{"compound": "Y4AsP2Se", "space_group": "P2/m, #10", "system": "(001)-plane biaxial strain: +1.5%", "method": "DFT-PBEsol", "lowest optical phonon at the zone centre (negative if imaginary) [cm⁻¹]": 100.2}